Within PBEsol + non-self-consistent spin-orbit coupling on rescaled r²SCAN geometries, a freestanding (10-10) thin film (t = 0.8 nm) of trigonal Pt2Al3 (P-3m1, trigonal) (7 atomic layers, Al-terminated on both sides, T = 300 K, transport along [0001]) (remark: not checked against measurements) is found to have a ballistic conductance per width of 2.36 G₀/nm, a ballistic conductance per cross-sectional area of 0.229 ×10¹⁵ S/m², a ratio to the bulk's ballistic conductance per area of 0.751 and a ratio to the bulk's conductivity (at the same constant relaxation time) of 0.626.
Within RPBE on rescaled r²SCAN geometries, a free-standing 1.1 nm thick (111) film of OsSi (Pm-3m) (13 atomic layers, both faces Si-terminated, 300 K, current along [10-1]) (remark: not checked against measurements) is found to have a ballistic conductance per width (Fermi level shifted by -0.2 eV) of 9.41 G₀/nm, a ballistic conductance per width (Fermi level shifted by -0.1 eV) of 9.70 G₀/nm, a ballistic conductance per width (Fermi level shifted by +0.1 eV) of 7.00 G₀/nm and a ballistic conductance per width (Fermi level shifted by +0.2 eV) of 5.99 G₀/nm.
Within PBEsol + non-self-consistent spin-orbit coupling on rescaled r²SCAN geometries, a freestanding (0001) thin film (t = 0.49 nm) of trigonal ditantalum nitride (P-3m1, trigonal) (3 atomic layers thick, terminated on each side by Ta 1.26 Å above the next N plane before relaxation, current in the [1-100] direction at 300 K) (remark: not checked against measurements) is found to have a ballistic conductance per width (Fermi level shifted by -0.2 eV) of 5.35 G₀/nm, a ballistic conductance per width (Fermi level shifted by -0.1 eV) of 5.27 G₀/nm, a ballistic conductance per width (Fermi level shifted by +0.1 eV) of 5.97 G₀/nm and a ballistic conductance per width (Fermi level shifted by +0.2 eV) of 6.32 G₀/nm.
Within DFT-r2SCAN, a free-standing 0.66 nm thick (112) film of NbP (I41md) (6 atomic layers, unlike faces with the top one Nb-terminated, with 3.4 F atoms/nm² adsorbed in an ordered layer on the top face, 300 K, current along [1-10]) (remark: not checked against measurements; magnetic here, unlike the bulk, perhaps spuriously; functionals differ widely on its moments; another spin state competes) is found to have a ballistic conductance per width (Fermi level shifted by -0.2 eV) of 1.60 G₀/nm, a ballistic conductance per width (Fermi level shifted by -0.1 eV) of 1.92 G₀/nm, a ballistic conductance per width (Fermi level shifted by +0.1 eV) of 2.55 G₀/nm and a ballistic conductance per width (Fermi level shifted by +0.2 eV) of 2.69 G₀/nm.
Within PBEsol + non-self-consistent spin-orbit coupling, a freestanding (111) thin film (t = 1.13 nm) of cubic platinum (Fm-3m, cubic) (5 layers of atoms, upper face decorated with ordered fluorine adatoms (7.5 nm⁻²), J ∥ [1-21], T = 300 K) (remark: not checked against measurements) is found to have a ballistic conductance per width of 19.2 G₀/nm, a ballistic conductance per cross-sectional area of 1.32 ×10¹⁵ S/m², a ratio to the bulk's ballistic conductance per area of 0.742, a ratio to the bulk's conductivity (at the same constant relaxation time) of 0.565 and a ratio to the clean film's ballistic conductance (along the same crystal direction) of 0.867.
Within DFT-r2SCAN, a freestanding (111) thin film (t = 2.92 nm) of cubic tantalum nitride (Fm-3m, cubic) (23 atomic layers, Ta-terminated on both sides, T = 300 K, transport along [10-1]) (remark: not checked against measurements) is found to have a ballistic conductance per width of 35.4 G₀/nm, a ballistic conductance per cross-sectional area of 0.940 ×10¹⁵ S/m², a ratio to the bulk's ballistic conductance per area of 0.571 and a ratio to the bulk's conductivity (at the same constant relaxation time) of 0.396.
Within PBEsol on rescaled r²SCAN geometries, a freestanding (112) thin film (t = 2.28 nm) of tetragonal titanium trialuminide (I4/mmm, tetragonal) (D0₂₂ (tI8) phase, 10-atomic-layer film, temperature 300 K, current flowing along [1-10]) (remark: not checked against measurements; functionals differ widely on its moments) is found to have a ballistic conductance per width of 9.05 G₀/nm, a ballistic conductance per cross-sectional area of 0.307 ×10¹⁵ S/m², a ratio to the bulk's ballistic conductance per area of 0.627 and a ratio to the bulk's conductivity (at the same constant relaxation time) of 0.359.
A free-standing 2.14 nm thick (001) film of Ru2Al3 (I4/mmm) (15 atomic layers, both faces Al-terminated and cut 1.26 Å above the next Ru layer, 300 K, current along [110]) was studied in PBEsol on rescaled r²SCAN geometries (remark: not checked against measurements), where its ballistic conductance per width equals 13.7 G₀/nm, its ballistic conductance per cross-sectional area equals 0.495 ×10¹⁵ S/m², its ratio to the bulk's ballistic conductance per area equals 0.957 and its ratio to the bulk's conductivity (at the same constant relaxation time) equals 1.04.
A freestanding (0001) thin film (t = 1.28 nm) of hexagonal tungsten carbide (P-6m2, hexagonal) (thickness 9 atomic layers, two W-terminated surfaces, plus an ordered top-side F adlayer, areal density 6.8 at./nm², T = 300 K, I ∥ [1-100]) was studied in PBEsol on rescaled r²SCAN geometries (remark: not checked against measurements), where its ballistic conductance per width (Fermi level shifted by -0.2 eV) equals 6.08 G₀/nm, its ballistic conductance per width (Fermi level shifted by -0.1 eV) equals 6.16 G₀/nm, its ballistic conductance per width (Fermi level shifted by +0.1 eV) equals 6.78 G₀/nm and its ballistic conductance per width (Fermi level shifted by +0.2 eV) equals 6.95 G₀/nm.
A freestanding (111) thin film (t = 0.71 nm) of cubic silver (Fm-3m, cubic) (3 layers of atoms, upper face decorated with ordered fluorine adatoms (6.9 nm⁻²), J ∥ [10-1], T = 300 K) was studied in RPBE on rescaled r²SCAN geometries (remark: not checked against measurements), where its ballistic conductance per width equals 5.28 G₀/nm, its ballistic conductance per cross-sectional area equals 0.561 ×10¹⁵ S/m², its ratio to the bulk's ballistic conductance per area equals 0.648, its ratio to the bulk's conductivity (at the same constant relaxation time) equals 0.489 and its ratio to the clean film's ballistic conductance (along the same crystal direction) equals 0.619.
A free-standing 1.11 nm thick (110) film of TaC (Fm-3m) (7 atomic layers, 300 K, current along [001]) was studied in DFT-r2SCAN (remark: not checked against measurements), where its ballistic conductance per width (Fermi level shifted by -0.2 eV) equals 9.95 G₀/nm, its ballistic conductance per width (Fermi level shifted by -0.1 eV) equals 9.97 G₀/nm, its ballistic conductance per width (Fermi level shifted by +0.1 eV) equals 10.6 G₀/nm and its ballistic conductance per width (Fermi level shifted by +0.2 eV) equals 10.6 G₀/nm.
Within DFT-r2SCAN, a freestanding (100) thin film (t = 0.64 nm) of tetragonal ditungsten nitride (I41/amd, tetragonal) (3-layer slab at 300 K, current in the [010] direction) (remark: not checked against measurements) is found to have a ballistic conductance per width (Fermi level shifted by -0.2 eV) of 4.94 G₀/nm, a ballistic conductance per width (Fermi level shifted by -0.1 eV) of 5.60 G₀/nm, a ballistic conductance per width (Fermi level shifted by +0.1 eV) of 5.12 G₀/nm and a ballistic conductance per width (Fermi level shifted by +0.2 eV) of 5.63 G₀/nm.
Within DFT-r2SCAN, a freestanding (110) thin film (t = 1.12 nm) of cubic trimolybdenum silicide (Pm-3n, cubic) (13 atomic layers, Si-terminated on both sides, T = 300 K, transport along [1-10]) (remark: not checked against measurements) is found to have a ballistic conductance per width of 6.24 G₀/nm, a ballistic conductance per cross-sectional area of 0.430 ×10¹⁵ S/m², a ratio to the bulk's ballistic conductance per area of 0.551 and a ratio to the bulk's conductivity (at the same constant relaxation time) of 0.301.
Within PBEsol on rescaled r²SCAN geometries, a freestanding (001) thin film (t = 0.4 nm) of tetragonal diplatinum silicide (I4/mmm, tetragonal) (3 atomic layers, Si-terminated on both sides, T = 300 K, transport along [110]) (remark: not checked against measurements) is found to have a ballistic conductance per width of 1.55 G₀/nm, a ballistic conductance per cross-sectional area of 0.303 ×10¹⁵ S/m², a ratio to the bulk's ballistic conductance per area of 0.560 and a ratio to the bulk's conductivity (at the same constant relaxation time) of 0.489.
Within PBEsol on rescaled r²SCAN geometries, a freestanding (111) thin film (t = 1.73 nm) of cubic purple plague (Fm-3m, cubic) (15 atomic layers thick, terminated on each side by Al 0.87 Å above the next Au plane before relaxation, current in the [10-1] direction at 300 K) (remark: not checked against measurements) is found to have a ballistic conductance per width of 13.7 G₀/nm, a ballistic conductance per cross-sectional area of 0.613 ×10¹⁵ S/m², a ratio to the bulk's ballistic conductance per area of 0.854 and a ratio to the bulk's conductivity (at the same constant relaxation time) of 0.694.
A freestanding (001) thin film (t = 0.57 nm) of tetragonal tantalum phosphide (I41md, tetragonal) (4-atomic-layer asymmetric slab, ordered F adsorption on the Ta-terminated top side at 9 × 10¹⁴ atoms/cm², 300 K, conduction along the high-conductance in-plane <100> axis) was studied in RPBE on rescaled r²SCAN geometries (remark: not checked against measurements), where its ballistic conductance per width equals 5.60 G₀/nm, its ballistic conductance per cross-sectional area equals 0.756 ×10¹⁵ S/m², its ratio to the bulk's ballistic conductance per area equals 15.0 and its ratio to the bulk's conductivity (at the same constant relaxation time) equals 12.7.
Within RPBE on rescaled r²SCAN geometries, a free-standing 1.12 nm thick (101) film of CuAl2 (I4/mcm) (18 atomic layers, both faces Al-terminated and cut 0.34 Å above the next Cu layer, with 4.3 N atoms/nm² adsorbed in an ordered layer on the top face, 300 K, current along [1-1-1]) (remark: not checked against measurements; partly reconstructed from the ideal cut) is found to have a ballistic conductance per width of 6.36 G₀/nm, a ballistic conductance per cross-sectional area of 0.430 ×10¹⁵ S/m², a ratio to the bulk's ballistic conductance per area of 0.443 and a ratio to the bulk's conductivity (at the same constant relaxation time) of 0.256.
A free-standing 1.19 nm thick (101) film of MoSi2 (I4/mmm) (12 atomic layers, both faces Si-terminated and cut 0.99 Å above the next Mo layer, with 7.4 O atoms/nm² adsorbed in an ordered layer on the top face, 300 K, current along [1-1-1]) was studied in RPBE on rescaled r²SCAN geometries (remark: not checked against measurements), where its ballistic conductance per width equals 5.48 G₀/nm, its ballistic conductance per cross-sectional area equals 0.355 ×10¹⁵ S/m², its ratio to the bulk's ballistic conductance per area equals 2.44, its ratio to the bulk's conductivity (at the same constant relaxation time) equals 0.941 and its ratio to the clean film's ballistic conductance (along the same crystal direction) equals 0.869.
A freestanding (110) thin film (t = 5.05 nm) of cubic rhodium aluminide (Pm-3m, cubic) (24-layer slab at 300 K, current in the [001] direction) was studied in PBEsol + non-self-consistent spin-orbit coupling on rescaled r²SCAN geometries (remark: not checked against measurements), where its ballistic conductance per width equals 31.2 G₀/nm, its ballistic conductance per cross-sectional area equals 0.479 ×10¹⁵ S/m², its ratio to the bulk's ballistic conductance per area equals 1.00 and its ratio to the bulk's conductivity (at the same constant relaxation time) equals 0.866.
Within DFT-r2SCAN, a freestanding (110) thin film (t = 0.88 nm) of tetragonal Os2Al3 (I4/mmm, tetragonal) (4-layer slab at 300 K, current in the [1-10] direction) (remark: not checked against measurements) is found to have a ballistic conductance per width of 8.20 G₀/nm, a ballistic conductance per cross-sectional area of 0.723 ×10¹⁵ S/m², a ratio to the bulk's ballistic conductance per area of 1.30 and a ratio to the bulk's conductivity (at the same constant relaxation time) of 0.725.
Within RPBE on rescaled r²SCAN geometries, a free-standing 1.18 nm thick (111) film of Mo (Im-3m) (13 atomic layers, with 5.8 F atoms/nm² adsorbed in an ordered layer on the top face, 300 K, current along [1-21]) (remark: not checked against measurements) is found to have a ballistic conductance per width (Fermi level shifted by -0.2 eV) of 6.76 G₀/nm, a ballistic conductance per width (Fermi level shifted by -0.1 eV) of 7.12 G₀/nm, a ballistic conductance per width (Fermi level shifted by +0.1 eV) of 6.90 G₀/nm and a ballistic conductance per width (Fermi level shifted by +0.2 eV) of 5.08 G₀/nm.
A freestanding (110) thin film (t = 1.21 nm) of cubic rhodium metal (Fm-3m, cubic) (9 layers of atoms, upper face decorated with ordered fluorine adatoms (9.8 nm⁻²), J ∥ [001], T = 300 K) was studied in RPBE on rescaled r²SCAN geometries (remark: not checked against measurements; functionals differ widely on its moments), where its ballistic conductance per width equals 17.2 G₀/nm, its ballistic conductance per cross-sectional area equals 1.08 ×10¹⁵ S/m², its ratio to the bulk's ballistic conductance per area equals 0.466, its ratio to the bulk's conductivity (at the same constant relaxation time) equals 0.197 and its ratio to the clean film's ballistic conductance (along the same crystal direction) equals 0.683.
Within PBEsol on rescaled r²SCAN geometries, a freestanding (110) thin film (t = 1.89 nm) of orthorhombic hafnium disilicide (Cmcm, orthorhombic) ([001] transport at 300 K, 32-atomic-layer slab with two Si-terminated surfaces, each cleaved 0.38 Å above the underlying Si layer) (remark: not checked against measurements) is found to have a ballistic conductance per width (Fermi level shifted by -0.2 eV) of 6.22 G₀/nm, a ballistic conductance per width (Fermi level shifted by -0.1 eV) of 6.88 G₀/nm, a ballistic conductance per width (Fermi level shifted by +0.1 eV) of 6.02 G₀/nm and a ballistic conductance per width (Fermi level shifted by +0.2 eV) of 6.39 G₀/nm.
A freestanding (11-20) thin film (t = 1.13 nm) of hexagonal molybdenum phosphide (P-6m2, hexagonal) (7 layers of atoms, upper face decorated with ordered oxygen adatoms (5.6 nm⁻²), J ∥ [1-100], T = 300 K) was studied in RPBE on rescaled r²SCAN geometries (remark: not checked against measurements; functionals differ widely on its moments), where its ballistic conductance per width equals 3.46 G₀/nm, its ballistic conductance per cross-sectional area equals 0.235 ×10¹⁵ S/m², its ratio to the bulk's ballistic conductance per area equals 0.394 and its ratio to the bulk's conductivity (at the same constant relaxation time) equals 0.151.
A freestanding (100) thin film (t = 0.41 nm) of tetragonal ditantalum silicide (I4/mcm, tetragonal) (4 atomic layers, Si-terminated on both sides, T = 300 K, transport along [010]) was studied in PBEsol on rescaled r²SCAN geometries (remark: not checked against measurements), where its ballistic conductance per width equals 3.11 G₀/nm, its ballistic conductance per cross-sectional area equals 0.588 ×10¹⁵ S/m², its ratio to the bulk's ballistic conductance per area equals 1.49 and its ratio to the bulk's conductivity (at the same constant relaxation time) equals 1.28.
A freestanding (010) thin film (t = 0.86 nm) of orthorhombic palladium monosilicide (Pnma, orthorhombic) (5-layer slab at 300 K, current in the [001] direction) was studied in DFT-r2SCAN (remark: not checked against measurements), where its ballistic conductance per width equals 4.02 G₀/nm, its ballistic conductance per cross-sectional area equals 0.362 ×10¹⁵ S/m², its ratio to the bulk's ballistic conductance per area equals 0.791 and its ratio to the bulk's conductivity (at the same constant relaxation time) equals 0.409.
A free-standing 1.24 nm thick (010) film of TiSi2 (Fddd) (with a the shortest axis and c the longest, 18 atomic layers, both faces Si-terminated and cut 0.72 Å above the next Ti layer, with 4.9 F atoms/nm² adsorbed in an ordered layer on the top face, 300 K, current along [10-1]) was studied in DFT-r2SCAN (remark: not checked against measurements), where its ballistic conductance per width equals 5.68 G₀/nm, its ballistic conductance per cross-sectional area equals 0.356 ×10¹⁵ S/m², its ratio to the bulk's ballistic conductance per area equals 0.611, its ratio to the bulk's conductivity (at the same constant relaxation time) equals 0.380 and its ratio to the clean film's ballistic conductance (along the same crystal direction) equals 0.772.
Within DFT-r2SCAN, a freestanding (111) thin film (t = 3.02 nm) of cubic ScAl (Pm-3m, cubic) (31 atomic layers, Al-terminated on both sides, T = 300 K, transport along [10-1]) (remark: not checked against measurements) is found to have a ballistic conductance per width (Fermi level shifted by -0.2 eV) of 10.2 G₀/nm, a ballistic conductance per width (Fermi level shifted by -0.1 eV) of 9.66 G₀/nm, a ballistic conductance per width (Fermi level shifted by +0.1 eV) of 10.4 G₀/nm and a ballistic conductance per width (Fermi level shifted by +0.2 eV) of 11.3 G₀/nm.
A freestanding (101) thin film (t = 0.83 nm) of orthorhombic iridium monosilicide (Pnma, orthorhombic) (12 atomic layers thick, terminated on each side by Ir 0.21 Å above the next Si plane before relaxation, current in the [010] direction at 300 K) was studied in PBEsol on rescaled r²SCAN geometries (remark: not checked against measurements; functionals differ widely on its moments), where its ballistic conductance per width equals 7.73 G₀/nm, its ballistic conductance per cross-sectional area equals 0.723 ×10¹⁵ S/m², its ratio to the bulk's ballistic conductance per area equals 1.04 and its ratio to the bulk's conductivity (at the same constant relaxation time) equals 0.750.
Within DFT-r2SCAN, a freestanding (111) thin film (t = 5.12 nm) of cubic iridium (Fm-3m, cubic) (23-layer slab at 300 K, current in the [10-1] direction) (remark: not checked against measurements) is found to have a ballistic conductance per width (Fermi level shifted by -0.2 eV) of 115 G₀/nm, a ballistic conductance per width (Fermi level shifted by -0.1 eV) of 113 G₀/nm, a ballistic conductance per width (Fermi level shifted by +0.1 eV) of 113 G₀/nm and a ballistic conductance per width (Fermi level shifted by +0.2 eV) of 112 G₀/nm.
A free-standing 1.22 nm thick (100) film of PtAl (P213) (10 atomic layers, both faces Al/Pt-terminated and cut 0.92 Å above the next Al/Pt layer, with 4.2 N atoms/nm² adsorbed in an ordered layer on the top face, 300 K, current along the more conductive in-plane <100> axis) was studied in DFT-r2SCAN (remark: not checked against measurements; the adsorbed layer is unstable against desorbing as molecules), where its ballistic conductance per width equals 3.72 G₀/nm, its ballistic conductance per cross-sectional area equals 0.236 ×10¹⁵ S/m², its ratio to the bulk's ballistic conductance per area equals 1.17, its ratio to the bulk's conductivity (at the same constant relaxation time) equals 0.931 and its ratio to the clean film's ballistic conductance (along the same crystal direction) equals 0.744.
Within r²SCAN on rescaled PBEsol geometries, a free-standing 2.38 nm thick (0001) film of Co (P63/mmc) (12 atomic layers, 300 K, current along [1-100]) (remark: not checked against measurements) is found to have a ballistic conductance per width (Fermi level shifted by -0.2 eV) of 30.0 G₀/nm, a ballistic conductance per width (Fermi level shifted by -0.1 eV) of 30.1 G₀/nm, a ballistic conductance per width (Fermi level shifted by +0.1 eV) of 32.3 G₀/nm and a ballistic conductance per width (Fermi level shifted by +0.2 eV) of 33.5 G₀/nm.